We ran HSE on the complex formed by an Al-on-La substitution and an O monovacancy (Al_La–V_O) in hexagonal La₂O₃ (P-3m1) (in its lowest form at each charge) (remark: the supercell may bias an open shell's anisotropy; its two charges lie on unlike sites or axes; not checked against measurements) and found that its (+1/0) charge transition level above the VBM at -1.5% hydrostatic volume change is 4.404 eV, its (+1/0) charge transition level above the VBM at +1.5% hydrostatic volume change is 4.381 eV, its CTL (+1/0) referenced to the valence band edge, -2% in-plane biaxial strain on (001) is 4.351 eV, its CTL (+1/0) referenced to the valence band edge, +2% in-plane biaxial strain on (001) is 4.286 eV, its (+1/0) charge transition level above the VBM at -1% strain under uniaxial stress along [100], most favorable defect orientation is 4.375 eV and its (+1/0) charge transition level above the VBM at +1% strain under uniaxial stress along [100], most favorable defect orientation is 4.418 eV.
We ran HSE on S at a substitutional site (S_Si) in Si (in its lowest form at each charge) and found that its (+2/+1) charge transition level above the VBM at -1.5% hydrostatic volume change is 0.515 eV, its (+2/+1) charge transition level above the VBM at +1.5% hydrostatic volume change is 0.521 eV, its CTL (+2/+1) referenced to the valence band edge, -2% in-plane biaxial strain on (001) is 0.396 eV, its CTL (+2/+1) referenced to the valence band edge, +2% in-plane biaxial strain on (001) is 0.335 eV, its CTL (+2/+1) referenced to the valence band edge at -1% strain, uniaxial loading along [110] is 0.436 eV and its CTL (+2/+1) referenced to the valence band edge at +1% strain, uniaxial loading along [110] is 0.470 eV.
We ran HSE on Rh on Ga's site in InGaZnO4 (P2/m) (with its cations ordered, in its lowest form at each charge) (remark: the supercell may bias an open shell's anisotropy; not checked against measurements) and found that its (+1/0) charge transition level above the VBM at -1.5% hydrostatic volume change is 1.485 eV, its (+1/0) charge transition level above the VBM at +1.5% hydrostatic volume change is 1.509 eV, its CTL (+1/0) referenced to the valence band edge, -2% in-plane biaxial strain on (001) is 1.686 eV, its CTL (+1/0) referenced to the valence band edge, +2% in-plane biaxial strain on (001) is 1.367 eV, its CTL (+1/0) referenced to the valence band edge at -1% strain, uniaxial loading along [100] is 1.543 eV and its CTL (+1/0) referenced to the valence band edge at +1% strain, uniaxial loading along [100] is 1.452 eV.
When a Li-on-Ga substitution (Li_Ga) in GaN (in its lowest form at each charge) is calculated with HSE (remark: not checked against measurements), the (-1/-2) charge transition level above the VBM at -1.5% hydrostatic volume change is 1.170 eV, the (-1/-2) charge transition level above the VBM at +1.5% hydrostatic volume change is 1.200 eV, the CTL (-1/-2) referenced to the valence band edge, -2% in-plane biaxial strain on (001) is 1.027 eV, the CTL (-1/-2) referenced to the valence band edge, +2% in-plane biaxial strain on (001) is 1.171 eV, the (-1/-2) charge transition level above the VBM at -1% strain under uniaxial stress along [100], most favorable defect orientation is 1.123 eV and the (-1/-2) charge transition level above the VBM at +1% strain under uniaxial stress along [100], most favorable defect orientation is 1.172 eV.
We ran HSE on Sn on Hf's site next to a vacancy of O in monoclinic HfO2 (P21/c) (in its lowest form at each charge) (remark: its two charges lie on unlike sites or axes; not checked against measurements) and found that its (+2/0) charge transition level above the VBM at -1.5% hydrostatic volume change is 3.027 eV, its (+2/0) charge transition level above the VBM at +1.5% hydrostatic volume change is 3.034 eV, its CTL (+2/0) referenced to the valence band edge, +2% in-plane biaxial strain on (001) is 2.984 eV, its CTL (+2/0) referenced to the valence band edge at -1% strain, uniaxial loading along [100] is 3.039 eV and its CTL (+2/0) referenced to the valence band edge at +1% strain, uniaxial loading along [100] is 3.031 eV.
We ran HSE on a vacancy of C next to a vacancy of Si in 3C-SiC (F-43m) (in its lowest form at each charge) (remark: not checked against measurements) and found that its (0/-1) charge transition level above the VBM at -1.5% hydrostatic volume change is 2.119 eV, its (0/-1) charge transition level above the VBM at +1.5% hydrostatic volume change is 2.109 eV, its Ev-referenced 0/-1 charge-state transition energy at -2% biaxial strain in the (001) plane, most favourable orientation is 1.943 eV, its Ev-referenced 0/-1 charge-state transition energy at +2% biaxial strain in the (001) plane, most favourable orientation is 1.867 eV, its (0/-1) charge transition level above the VBM at -1% strain under uniaxial stress along [110], most favorable defect orientation is 2.034 eV and its (0/-1) charge transition level above the VBM at +1% strain under uniaxial stress along [110], most favorable defect orientation is 2.066 eV.
We ran HSE on the complex formed by a Mg-on-Al substitution and interstitial H (Mg_Al–Hᵢ) in α-Al₂O₃ (in its lowest form at each charge) (remark: the pair may not be bound; not checked against measurements) and found that its (0/-2) charge transition level above the VBM at -1.5% hydrostatic volume change is 6.081 eV, its (0/-2) charge transition level above the VBM at +1.5% hydrostatic volume change is 5.976 eV, its CTL (0/-2) referenced to the valence band edge, -2% in-plane biaxial strain on (001) is 6.222 eV, its CTL (0/-2) referenced to the valence band edge, +2% in-plane biaxial strain on (001) is 5.627 eV, its (0/-2) charge transition level above the VBM at -1% strain under uniaxial stress along [100], most favorable defect orientation is 6.062 eV and its (0/-2) charge transition level above the VBM at +1% strain under uniaxial stress along [100], most favorable defect orientation is 5.961 eV.
We ran HSE on the complex formed by a P monovacancy and interstitial H (V_P–Hᵢ) in GaP (in its lowest form at each charge) (remark: not checked against measurements) and found that its (+2/0) charge transition level above the VBM at -1.5% hydrostatic volume change is 0.776 eV, its (+2/0) charge transition level above the VBM at +1.5% hydrostatic volume change is 0.964 eV, its Ev-referenced +2/0 charge-state transition energy at -2% biaxial strain in the (001) plane, most favourable orientation is 0.478 eV, its Ev-referenced +2/0 charge-state transition energy at +2% biaxial strain in the (001) plane, most favourable orientation is 0.806 eV, its (+2/0) charge transition level above the VBM at -1% strain under uniaxial stress along [110], most favorable defect orientation is 0.731 eV and its (+2/0) charge transition level above the VBM at +1% strain under uniaxial stress along [110], most favorable defect orientation is 0.855 eV.
We ran HSE on the complex formed by a F-on-O substitution and a Ga monovacancy (F_O–V_Ga) in β-Ga₂O₃ (C2/m) (in its lowest form at each charge) (remark: the supercell may bias an open shell's anisotropy; not checked against measurements) and found that its (0/-1) charge transition level above the VBM at -1.5% hydrostatic volume change is 1.169 eV, its (0/-1) charge transition level above the VBM at +1.5% hydrostatic volume change is 1.247 eV, its CTL (0/-1) referenced to the valence band edge, -2% in-plane biaxial strain on (001) is 1.069 eV, its CTL (0/-1) referenced to the valence band edge, +2% in-plane biaxial strain on (001) is 1.260 eV, its CTL (0/-1) referenced to the valence band edge at -1% strain, uniaxial loading along [100] is 1.184 eV and its CTL (0/-1) referenced to the valence band edge at +1% strain, uniaxial loading along [100] is 1.231 eV.
We ran HSE on the complex formed by a Zr-on-Al substitution and interstitial H (Zr_Al–Hᵢ) in AlN (in its lowest form at each charge) (remark: not checked against measurements) and found that its (0/-1) charge transition level above the VBM at -1.5% hydrostatic volume change is 5.137 eV, its (0/-1) charge transition level above the VBM at +1.5% hydrostatic volume change is 5.064 eV, its CTL (0/-1) referenced to the valence band edge, -2% in-plane biaxial strain on (001) is 5.438 eV, its CTL (0/-1) referenced to the valence band edge, +2% in-plane biaxial strain on (001) is 4.762 eV, its (0/-1) charge transition level above the VBM at -1% strain under uniaxial stress along [100], most favorable defect orientation is 5.180 eV and its (0/-1) charge transition level above the VBM at +1% strain under uniaxial stress along [100], most favorable defect orientation is 5.042 eV.
When Mn on Ti's site in anatase TiO2 (I41/amd) (in its lowest form at each charge) is calculated with HSE (remark: the supercell may bias an open shell's anisotropy; a doubtful electronic state; not checked against measurements), the (-1/-2) charge transition level above the VBM at -1.5% hydrostatic volume change is 3.286 eV and the CTL (-1/-2) referenced to the valence band edge at -1% strain, uniaxial loading along [100] is 3.226 eV.
When the complex formed by an O monovacancy and a Zn monovacancy (V_O–V_Zn) in ZnO (in its lowest form at each charge) is calculated with HSE (remark: not checked against measurements), the (+2/+1) charge transition level above the VBM at -1.5% hydrostatic volume change is 0.018 eV, the (+2/+1) charge transition level above the VBM at +1.5% hydrostatic volume change is 0.133 eV, the CTL (+2/+1) referenced to the valence band edge, +2% in-plane biaxial strain on (001) is 0.211 eV, the (+2/+1) charge transition level above the VBM at -1% strain under uniaxial stress along [100], most favorable defect orientation is 0.034 eV and the (+2/+1) charge transition level above the VBM at +1% strain under uniaxial stress along [100], most favorable defect orientation is 0.073 eV.
When a B-on-Mg substitution (B_Mg) in MgO (in its lowest form at each charge) is calculated with HSE (remark: the supercell may bias an open shell's anisotropy; not checked against measurements), the (0/-1) charge transition level above the VBM at -1.5% hydrostatic volume change is 6.361 eV, the (0/-1) charge transition level above the VBM at +1.5% hydrostatic volume change is 6.104 eV, the Ev-referenced 0/-1 charge-state transition energy at -2% biaxial strain in the (001) plane, most favourable orientation is 6.330 eV, the Ev-referenced 0/-1 charge-state transition energy at +2% biaxial strain in the (001) plane, most favourable orientation is 5.792 eV, the (0/-1) charge transition level above the VBM at -1% strain under uniaxial stress along [110], most favorable defect orientation is 6.261 eV and the (0/-1) charge transition level above the VBM at +1% strain under uniaxial stress along [110], most favorable defect orientation is 6.113 eV.
We ran HSE on a vacancy of Ge next to a vacancy of Si in zinc-blende SiGe (F-43m) (an ordered alloy, in its lowest form at each charge) (remark: the spin is unsure; not checked against measurements) and found that its (-1/-2) charge transition level above the VBM at -1.5% hydrostatic volume change is 0.708 eV, its (-1/-2) charge transition level above the VBM at +1.5% hydrostatic volume change is 0.584 eV, its Ev-referenced -1/-2 charge-state transition energy at +2% biaxial strain in the (001) plane, most favourable orientation is 0.572 eV and its (-1/-2) charge transition level above the VBM at +1% strain under uniaxial stress along [110], most favorable defect orientation is 0.647 eV.
When the O self-interstitial (Oᵢ) in α-quartz SiO₂ (in its lowest form at each charge) is calculated with HSE (remark: the supercell may bias an open shell's anisotropy; not checked against measurements), the (-1/-2) charge transition level above the VBM at -1.5% hydrostatic volume change is 4.466 eV, the (-1/-2) charge transition level above the VBM at +1.5% hydrostatic volume change is 4.337 eV, the CTL (-1/-2) referenced to the valence band edge, -2% in-plane biaxial strain on (001) is 4.694 eV, the (-1/-2) charge transition level above the VBM at -1% strain under uniaxial stress along [100], most favorable defect orientation is 4.487 eV and the (-1/-2) charge transition level above the VBM at +1% strain under uniaxial stress along [100], most favorable defect orientation is 4.345 eV.
When the complex formed by a F-on-O substitution and a F-on-O substitution (F_O–F_O) in C-type Y₂O₃ (in its lowest form at each charge) is calculated with HSE (remark: the supercell may bias an open shell's anisotropy; not checked against measurements), the (0/-1) charge transition level above the VBM at -1.5% hydrostatic volume change is 5.315 eV, the (0/-1) charge transition level above the VBM at +1.5% hydrostatic volume change is 5.182 eV, the Ev-referenced 0/-1 charge-state transition energy at -2% biaxial strain in the (001) plane, most favourable orientation is 5.292 eV, the Ev-referenced 0/-1 charge-state transition energy at +2% biaxial strain in the (001) plane, most favourable orientation is 5.121 eV, the (0/-1) charge transition level above the VBM at -1% strain under uniaxial stress along [110], most favorable defect orientation is 5.253 eV and the (0/-1) charge transition level above the VBM at +1% strain under uniaxial stress along [110], most favorable defect orientation is 5.221 eV.
We ran HSE on a vacancy of Hf next to a vacancy of O in HfZrO4 (Pc) (an ordered alloy, in its lowest form at each charge) (remark: the supercell may bias an open shell's anisotropy; a doubtful electronic state; not checked against measurements) and found that its (-2/-3) charge transition level above the VBM at -1.5% hydrostatic volume change is 5.028 eV, its (-2/-3) charge transition level above the VBM at +1.5% hydrostatic volume change is 4.986 eV, its CTL (-2/-3) referenced to the valence band edge, -2% in-plane biaxial strain on (001) is 5.113 eV, its CTL (-2/-3) referenced to the valence band edge, +2% in-plane biaxial strain on (001) is 4.915 eV, its CTL (-2/-3) referenced to the valence band edge at -1% strain, uniaxial loading along [100] is 4.989 eV and its CTL (-2/-3) referenced to the valence band edge at +1% strain, uniaxial loading along [100] is 5.026 eV.
When Al on Sc's site in cubic Sc2O3 (Ia-3) (in its lowest form at each charge) is calculated with HSE (remark: the supercell may bias an open shell's anisotropy; not checked against measurements), the (0/-1) charge transition level above the VBM at -1.5% hydrostatic volume change is 5.639 eV, the (0/-1) charge transition level above the VBM at +1.5% hydrostatic volume change is 5.540 eV, the Ev-referenced 0/-1 charge-state transition energy at -2% biaxial strain in the (001) plane, most favourable orientation is 5.596 eV, the Ev-referenced 0/-1 charge-state transition energy at +2% biaxial strain in the (001) plane, most favourable orientation is 5.423 eV, the (0/-1) charge transition level above the VBM at -1% strain under uniaxial stress along [110], most favorable defect orientation is 5.579 eV and the (0/-1) charge transition level above the VBM at +1% strain under uniaxial stress along [110], most favorable defect orientation is 5.548 eV.
When As on C's site next to a vacancy of C in C (Fd-3m) (in its lowest form at each charge) is calculated with HSE, the (+1/0) charge transition level above the VBM at -1.5% hydrostatic volume change is 0.530 eV, the (+1/0) charge transition level above the VBM at +1.5% hydrostatic volume change is 0.553 eV, the Ev-referenced +1/0 charge-state transition energy at -2% biaxial strain in the (001) plane, most favourable orientation is 0.288 eV, the Ev-referenced +1/0 charge-state transition energy at +2% biaxial strain in the (001) plane, most favourable orientation is 0.252 eV, the (+1/0) charge transition level above the VBM at -1% strain under uniaxial stress along [110], most favorable defect orientation is 0.467 eV and the (+1/0) charge transition level above the VBM at +1% strain under uniaxial stress along [110], most favorable defect orientation is 0.450 eV.
We ran HSE on a N-on-O substitution (N_O) in cassiterite (SnO₂) (in its lowest form at each charge) (remark: the supercell may bias an open shell's anisotropy; not checked against measurements) and found that its (0/-1) charge transition level above the VBM at -1.5% hydrostatic volume change is 2.499 eV, its (0/-1) charge transition level above the VBM at +1.5% hydrostatic volume change is 2.477 eV, its CTL (0/-1) referenced to the valence band edge, -2% in-plane biaxial strain on (001) is 2.502 eV, its CTL (0/-1) referenced to the valence band edge, +2% in-plane biaxial strain on (001) is 2.470 eV, its CTL (0/-1) referenced to the valence band edge at -1% strain, uniaxial loading along [100] is 2.493 eV and its CTL (0/-1) referenced to the valence band edge at +1% strain, uniaxial loading along [100] is 2.490 eV.
When the complex formed by an Al-on-Si substitution and a N monovacancy (Al_Si–V_N) in beta-Si₃N₄ (in its lowest form at each charge) is calculated with HSE (remark: not checked against measurements), the (+2/0) charge transition level above the VBM at -1.5% hydrostatic volume change is 0.819 eV, the (+2/0) charge transition level above the VBM at +1.5% hydrostatic volume change is 1.057 eV, the CTL (+2/0) referenced to the valence band edge, -2% in-plane biaxial strain on (001) is 0.563 eV, the CTL (+2/0) referenced to the valence band edge, +2% in-plane biaxial strain on (001) is 1.340 eV, the (+2/0) charge transition level above the VBM at -1% strain under uniaxial stress along [100], most favorable defect orientation is 0.889 eV and the (+2/0) charge transition level above the VBM at +1% strain under uniaxial stress along [100], most favorable defect orientation is 1.002 eV.
We ran HSE on interstitial Mn in diamond-cubic Ge (Fd-3m) (in its lowest form at each charge) and found that its (+2/+1) charge transition level above the VBM at -1.5% hydrostatic volume change is 0.464 eV, its (+2/+1) charge transition level above the VBM at +1.5% hydrostatic volume change is 0.523 eV, its Ev-referenced +2/+1 charge-state transition energy at -2% biaxial strain in the (001) plane, most favourable orientation is 0.313 eV, its Ev-referenced +2/+1 charge-state transition energy at +2% biaxial strain in the (001) plane, most favourable orientation is 0.336 eV, its (+2/+1) charge transition level above the VBM at -1% strain under uniaxial stress along [110], most favorable defect orientation is 0.404 eV and its (+2/+1) charge transition level above the VBM at +1% strain under uniaxial stress along [110], most favorable defect orientation is 0.454 eV.
We ran HSE on an As-on-Al antisite (As_Al) in AlAs (in its lowest form at each charge) (remark: not checked against measurements) and found that its (+2/+1) charge transition level above the VBM at -1.5% hydrostatic volume change is 0.697 eV, its (+2/+1) charge transition level above the VBM at +1.5% hydrostatic volume change is 0.655 eV, its CTL (+2/+1) referenced to the valence band edge, -2% in-plane biaxial strain on (001) is 0.625 eV, its CTL (+2/+1) referenced to the valence band edge, +2% in-plane biaxial strain on (001) is 0.517 eV, its CTL (+2/+1) referenced to the valence band edge at -1% strain, uniaxial loading along [110] is 0.619 eV and its CTL (+2/+1) referenced to the valence band edge at +1% strain, uniaxial loading along [110] is 0.635 eV.
When a Ga monovacancy (V_Ga) in CuAu-I ordered In₀.₅Ga₀.₅As (an ordered alloy, in its lowest form at each charge) is calculated with HSE (remark: not checked against measurements), the (-2/-3) charge transition level above the VBM at -1.5% hydrostatic volume change is 0.527 eV, the CTL (-2/-3) referenced to the valence band edge, -2% in-plane biaxial strain on (001) is 0.440 eV, the defect level E(-2/-3) − Ev in the most stable orientation, uniaxially stressed to -1% strain along [100] in the tetragonal setting is 0.480 eV and the defect level E(-2/-3) − Ev in the most stable orientation, uniaxially stressed to +1% strain along [100] in the tetragonal setting is 0.529 eV.